First-principles data

* BiSbSe$_2$S (R3m): LDA (remark: doubtful: it includes the strain energy of another functional's geometry) formation energy referenced to the R3m phases of BiSbS$_3$ and BiSbSe$_3$ 14.28 meV atom⁻¹